According to r2SCAN+rVV10, one H2O molecule in amorphous-phase Si$_{2}$N$_{2}$O (at rest in the lowest-energy site of one cell, centered 2.23 Å from the nearest atom of the pristine glass, shortest contact H–N 1.69 Å) (remark: a learned potential made the glass; for the intact gas, which may also react with the glass) has a harmonic wavenumber ν̃ of the highest-frequency guest mode in a rigid glass matrix of 3540 cm^-1, a 2nd highest harmonic vibrational wavenumber of the guest in the rigid glass of 2920 cm^-1, a 3rd highest harmonic eigenfrequency of the guest with the glass immobilised of 1550 cm^-1, a guest harm. vib. freq. (4th highest, glass fixed) of 900 cm^-1, a guest harm. vib. freq. (5th highest, glass fixed) of 790 cm^-1 and a guest harm. vib. freq. (6th highest, glass fixed) of 560 cm^-1.

According to r2SCAN+rVV10, one H2O molecule in densified amorphous SiO$_{2}$ network (at rest in the lowest-energy site of one cell, centered 2.74 Å from the nearest atom of the pristine glass, shortest contact H–O 2.10 Å) (remark: the glass is a bond-switching model) has a harmonic wavenumber ν̃ of the highest-frequency guest mode in a rigid glass matrix of 3830 cm^-1, a 2nd highest harmonic vibrational wavenumber of the guest in the rigid glass of 3720 cm^-1, a 3rd highest harmonic eigenfrequency of the guest with the glass immobilised of 1600 cm^-1, a guest harm. vib. freq. (4th highest, glass fixed) of 360 cm^-1, a guest harm. vib. freq. (5th highest, glass fixed) of 340 cm^-1 and a guest harm. vib. freq. (6th highest, glass fixed) of 240 cm^-1.

At the r2SCAN+rVV10 level, one NH3 molecule in borophosphosilicate glass with a 3:2:14 molar ratio of boron to phosphorus to silicon (model composition Si$_{28}$B$_{6}$P$_{4}$O$_{75}$) (TS at one cell's bottleneck, 9 Si/1 P/10 O ring, center 2.12 Å from nearest undisplaced glass atom, min. contact H–O 1.93 Å) (remark: the glass is a bond-switching model; a lower path may be missing) shows a harmonic wavenumber ν̃ of the highest-frequency guest mode in a rigid glass matrix of 3600 cm^-1, a 2nd highest harmonic vibrational wavenumber of the guest in the rigid glass of 3590 cm^-1, a 3rd highest harmonic eigenfrequency of the guest with the glass immobilised of 3480 cm^-1, a guest harm. vib. freq. (4th highest, glass fixed) of 1660 cm^-1, a guest harm. vib. freq. (5th highest, glass fixed) of 1650 cm^-1 and a guest harm. vib. freq. (6th highest, glass fixed) of 1160 cm^-1.

According to r2SCAN+rVV10, one NH3 molecule in phosphorus-doped oxide (PSG) with 1 P per 8 Si (Si$_{32}$P$_{4}$O$_{74}$ cell) (at rest in the lowest-energy site of one cell, centered 2.22 Å from the nearest atom of the pristine glass, shortest contact H–O 1.91 Å) (remark: the glass is a bond-switching model) has a harmonic wavenumber ν̃ of the highest-frequency guest mode in a rigid glass matrix of 3520 cm^-1, a 2nd highest harmonic vibrational wavenumber of the guest in the rigid glass of 3360 cm^-1, a 3rd highest harmonic eigenfrequency of the guest with the glass immobilised of 3300 cm^-1, a guest harm. vib. freq. (4th highest, glass fixed) of 1650 cm^-1, a guest harm. vib. freq. (5th highest, glass fixed) of 1620 cm^-1 and a guest harm. vib. freq. (6th highest, glass fixed) of 1330 cm^-1.

According to r2SCAN+rVV10, one CH4 molecule in organosilicate glass (SiCOH) with two methyl groups to three Si (modelled as Si27C18O45H54) (at one cell's bottleneck, centred 1.77 Å from the nearest atom of the undisturbed glass, closest contact H to H 2.15 Å, at the transition state) (remark: the glass is a bond-switching model; the gas only turns or shifts at the saddle; one of the path's saddles is unconfirmed, so the barrier may be too low; a lower path may be missing; the top is approximate, as no saddle converged) has a harmonic wavenumber ν̃ of the highest-frequency guest mode in a rigid glass matrix of 3160 cm^-1, a 2nd highest harmonic vibrational wavenumber of the guest in the rigid glass of 3140 cm^-1, a 3rd highest harmonic eigenfrequency of the guest with the glass immobilised of 3130 cm^-1, a guest harm. vib. freq. (4th highest, glass fixed) of 3020 cm^-1, a guest harm. vib. freq. (5th highest, glass fixed) of 1550 cm^-1 and a guest harm. vib. freq. (6th highest, glass fixed) of 1550 cm^-1.

At the r2SCAN+rVV10 level, one H2 molecule in amorphous-phase Ta$_{2}$O$_{5}$ (at rest in the lowest-energy site of one cell, centered 2.59 Å from the nearest atom of the pristine glass, shortest contact H–O 2.36 Å) (remark: a learned potential made the glass) shows a harmonic wavenumber ν̃ of the highest-frequency guest mode in a rigid glass matrix of 4370 cm^-1, a 2nd highest harmonic vibrational wavenumber of the guest in the rigid glass of 460 cm^-1, a 3rd highest harmonic eigenfrequency of the guest with the glass immobilised of 350 cm^-1, a guest harm. vib. freq. (4th highest, glass fixed) of 250 cm^-1, a guest harm. vib. freq. (5th highest, glass fixed) of 230 cm^-1 and a guest harm. vib. freq. (6th highest, glass fixed) of 190 cm^-1.

At the r2SCAN+rVV10 level, one CH4 molecule in organosilicate glass (SiCOH) with one methyl group to each Si (modelled as Si22C22O33H66) (at one cell's lowest site, centred 2.1 Å from the nearest atom of the undisturbed glass, closest contact H to H 2.43 Å, at rest) (remark: the glass is a bond-switching model) shows a harmonic wavenumber ν̃ of the highest-frequency guest mode in a rigid glass matrix of 3140 cm^-1, a 2nd highest harmonic vibrational wavenumber of the guest in the rigid glass of 3120 cm^-1, a 3rd highest harmonic eigenfrequency of the guest with the glass immobilised of 3110 cm^-1, a guest harm. vib. freq. (4th highest, glass fixed) of 3000 cm^-1, a guest harm. vib. freq. (5th highest, glass fixed) of 1550 cm^-1 and a guest harm. vib. freq. (6th highest, glass fixed) of 1540 cm^-1.

At the r2SCAN+rVV10 level, one NH3 molecule in fluorosilicate glass (SiOF) with 7 atomic percent fluorine (model composition Si$_{36}$F$_{8}$O$_{68}$) (at rest in the lowest-energy site of one cell, centered 2.16 Å from the nearest atom of the pristine glass, shortest contact H–F 2.01 Å) (remark: the glass is a bond-switching model) shows a guest harm. vib. freq. (7th highest, glass fixed) of 750 cm^-1, a guest harm. vib. freq. (8th highest, glass fixed) of 720 cm^-1, a guest harm. vib. freq. (9th highest, glass fixed) of 340 cm^-1, a guest harm. vib. freq. (10th highest, glass fixed) of 240 cm^-1, a guest harm. vib. freq. (11th highest, glass fixed) of 210 cm^-1 and a guest harm. vib. freq. (12th highest, glass fixed) of 200 cm^-1.

According to r2SCAN+rVV10, one CH4 molecule in amorphous Si4O5N2 (at one cell's bottleneck, in a ring of 6 Si, 3 N and 3 O atoms, centred 1.97 Å from the nearest atom of the undisturbed glass, closest contact H to O 1.89 Å, at the transition state) (remark: a learned potential made the glass) has a harmonic wavenumber ν̃ of the highest-frequency guest mode in a rigid glass matrix of 3460 cm^-1, a 2nd highest harmonic vibrational wavenumber of the guest in the rigid glass of 3380 cm^-1, a 3rd highest harmonic eigenfrequency of the guest with the glass immobilised of 3180 cm^-1, a guest harm. vib. freq. (4th highest, glass fixed) of 3030 cm^-1, a guest harm. vib. freq. (5th highest, glass fixed) of 1590 cm^-1 and a guest harm. vib. freq. (6th highest, glass fixed) of 1570 cm^-1.

At the r2SCAN+rVV10 level, one CO2 molecule in amorphous carbon hydrogenated to 36 at.% H (model composition C$_{96}$H$_{54}$) (guest at the saddle point, in the migration bottleneck of one glass model, centred 1.79 Å from the nearest atom before gas insertion, tightest contact O to H 1.90 Å) (remark: the glass is a bond-switching model; for the intact gas, which may also react with the glass) shows a guest harm. vib. freq. (7th highest, glass fixed) of 180 cm^-1 and a guest harm. vib. freq. (8th highest, glass fixed) of 140 cm^-1.

According to r2SCAN+rVV10, one triplet O2 molecule in hydrogenated amorphous silicon carbon nitride (SiCN:H) with 21 at.% H (model composition Si$_{46}$N$_{32}$C$_{26}$H$_{28}$) (at rest in the lowest-energy site of one cell, centered 2.18 Å from the nearest atom of the pristine glass, shortest contact O–H 2.04 Å) (remark: the glass is a bond-switching model; the search can miss sites where the gas takes an electron or reacts; for the intact gas, which may also react with the glass; the gas is partly an ion, which semilocal DFT favours; some of the gas's spin passes to the glass; another electronic state may be lower) has a harmonic wavenumber ν̃ of the highest-frequency guest mode in a rigid glass matrix of 1190 cm^-1, a 2nd highest harmonic vibrational wavenumber of the guest in the rigid glass of 150 cm^-1, a 3rd highest harmonic eigenfrequency of the guest with the glass immobilised of 100 cm^-1, a guest harm. vib. freq. (4th highest, glass fixed) of 90 cm^-1, a guest harm. vib. freq. (5th highest, glass fixed) of 80 cm^-1 and a guest harm. vib. freq. (6th highest, glass fixed) of 60 cm^-1.

At the r2SCAN+rVV10 level, one triplet O2 molecule in a-SiN:H ([H] = 20 at.%, cell composition Si$_{44}$N$_{62}$H$_{26}$) (at rest in the lowest-energy site of one cell, centered 2.03 Å from the nearest atom of the pristine glass, shortest contact O–H 1.89 Å) (remark: the glass is a bond-switching model; the search can miss sites where the gas takes an electron or reacts) shows a harmonic wavenumber ν̃ of the highest-frequency guest mode in a rigid glass matrix of 1530 cm^-1, a 2nd highest harmonic vibrational wavenumber of the guest in the rigid glass of 230 cm^-1, a 3rd highest harmonic eigenfrequency of the guest with the glass immobilised of 180 cm^-1, a guest harm. vib. freq. (4th highest, glass fixed) of 140 cm^-1, a guest harm. vib. freq. (5th highest, glass fixed) of 130 cm^-1 and a guest harm. vib. freq. (6th highest, glass fixed) of 60 cm^-1.

According to r2SCAN+rVV10, one CO2 molecule in organosilicate glass (SiCOH) with CH2 as a quarter of its bridges (modelled as Si32C16O48H32) (at one cell's bottleneck, in a ring of 8 Si and 8 O atoms, centred 2.13 Å from the nearest atom of the undisturbed glass, closest contact O to H 2.10 Å, at the transition state) (remark: the glass is a bond-switching model) has a harmonic wavenumber ν̃ of the highest-frequency guest mode in a rigid glass matrix of 2420 cm^-1, a 2nd highest harmonic vibrational wavenumber of the guest in the rigid glass of 1360 cm^-1, a 3rd highest harmonic eigenfrequency of the guest with the glass immobilised of 630 cm^-1, a guest harm. vib. freq. (4th highest, glass fixed) of 630 cm^-1, a guest harm. vib. freq. (5th highest, glass fixed) of 210 cm^-1 and a guest harm. vib. freq. (6th highest, glass fixed) of 190 cm^-1.

At the r2SCAN+rVV10 level, one CO2 molecule in hydrogenated amorphous silicon carbon nitride (SiCN:H) with 39 at.% H (model composition Si$_{36}$N$_{22}$C$_{28}$H$_{54}$) (at rest in the lowest-energy site of one cell, centered 2.84 Å from the nearest atom of the pristine glass, shortest contact O–H 2.66 Å) (remark: the glass is a bond-switching model; for the intact gas, which may also react with the glass) shows a guest harm. vib. freq. (7th highest, glass fixed) of 50 cm^-1.

At the r2SCAN+rVV10 level, one H2 molecule in amorphous-phase Al$_{3}$O$_{3}$N (at rest in the lowest-energy site of one cell, centered 2.54 Å from the nearest atom of the pristine glass, shortest contact H–O 2.24 Å) (remark: a learned potential made the glass; for the intact gas, which may also react with the glass) shows a harmonic wavenumber ν̃ of the highest-frequency guest mode in a rigid glass matrix of 4290 cm^-1, a 2nd highest harmonic vibrational wavenumber of the guest in the rigid glass of 650 cm^-1, a 3rd highest harmonic eigenfrequency of the guest with the glass immobilised of 550 cm^-1, a guest harm. vib. freq. (4th highest, glass fixed) of 470 cm^-1, a guest harm. vib. freq. (5th highest, glass fixed) of 370 cm^-1 and a guest harm. vib. freq. (6th highest, glass fixed) of 320 cm^-1.

At the r2SCAN+rVV10 level, one CH4 molecule in hydrogenated amorphous silicon (a-Si:H) containing 10% hydrogen (H$_{12}$Si$_{108}$ supercell) (most favorable site in one cell, center to nearest glass atom 2.51 Å before insertion, shortest contact after insertion 2.25 Å for H–H, no thermal motion) (remark: a learned potential made the glass) shows a harmonic wavenumber ν̃ of the highest-frequency guest mode in a rigid glass matrix of 3130 cm^-1, a 2nd highest harmonic vibrational wavenumber of the guest in the rigid glass of 3130 cm^-1, a 3rd highest harmonic eigenfrequency of the guest with the glass immobilised of 3110 cm^-1, a guest harm. vib. freq. (4th highest, glass fixed) of 2990 cm^-1, a guest harm. vib. freq. (5th highest, glass fixed) of 1520 cm^-1 and a guest harm. vib. freq. (6th highest, glass fixed) of 1520 cm^-1.

At the r2SCAN+rVV10 level, one H2O molecule in H-containing amorphous SiBCN (8 at.% H, simulated as Si$_{28}$B$_{24}$N$_{54}$C$_{8}$H$_{10}$) (at rest in the lowest-energy site of one cell, centered 2.12 Å from the nearest atom of the pristine glass, shortest contact O–Si 1.86 Å) (remark: the glass is a bond-switching model; for the intact gas, which may also react with the glass) shows a guest harm. vib. freq. (7th highest, glass fixed) of 410 cm^-1, a guest harm. vib. freq. (8th highest, glass fixed) of 320 cm^-1 and a guest harm. vib. freq. (9th highest, glass fixed) of 240 cm^-1.

At the r2SCAN+rVV10 level, one Kr atom in H-free amorphous silicon oxycarbide with 9 at.% C (Si$_{42}$C$_{10}$O$_{64}$ model) (at the transition state in the bottleneck of one simulation cell, within a ring of 9 Si and 9 O, centered 2.46 Å from the nearest atom of the unperturbed glass, shortest contact Kr···O 2.66 Å) (remark: the glass is a bond-switching model) shows a harmonic wavenumber ν̃ of the highest-frequency guest mode in a rigid glass matrix of 160 cm^-1 and a 2nd highest harmonic vibrational wavenumber of the guest in the rigid glass of 120 cm^-1.

At the r2SCAN+rVV10 level, one Xe atom in OH-containing amorphous SiO$_{2}$ (OH/Si molar ratio 1/6, cell composition Si$_{36}$O$_{75}$H$_{6}$) (at rest in the lowest-energy site of one cell, centered 3.24 Å from the nearest atom of the pristine glass, shortest contact Xe–O 3.29 Å) (remark: the glass is a bond-switching model) shows a harmonic wavenumber ν̃ of the highest-frequency guest mode in a rigid glass matrix of 60 cm^-1, a 2nd highest harmonic vibrational wavenumber of the guest in the rigid glass of 50 cm^-1 and a 3rd highest harmonic eigenfrequency of the guest with the glass immobilised of 30 cm^-1.

According to r2SCAN+rVV10, one CO2 molecule in H-containing amorphous SiOCN (11 at.% H, simulated as Si$_{40}$O$_{40}$N$_{18}$C$_{10}$H$_{14}$) (at one cell's bottleneck, in a ring of 8 Si, 1 C, 2 N and 5 O atoms, centred 2.17 Å from the nearest atom of the undisturbed glass, closest contact C to H 2.35 Å, at the transition state) (remark: the glass is a bond-switching model; for the intact gas, which may also react with the glass) has a harmonic wavenumber ν̃ of the highest-frequency guest mode in a rigid glass matrix of 2400 cm^-1, a 2nd highest harmonic vibrational wavenumber of the guest in the rigid glass of 1340 cm^-1, a 3rd highest harmonic eigenfrequency of the guest with the glass immobilised of 630 cm^-1, a guest harm. vib. freq. (4th highest, glass fixed) of 610 cm^-1, a guest harm. vib. freq. (5th highest, glass fixed) of 200 cm^-1 and a guest harm. vib. freq. (6th highest, glass fixed) of 180 cm^-1.